DFT results

| compound | space group | case | functional | d(Si–C) at the defect [Å] |
|---|---|---|---|---|
| wurtzite AlN | P63mc | C on N's site next to Si on Al's site, charge 0, Cs symmetry | RPBE at r²SCAN's lattice | 1.783 |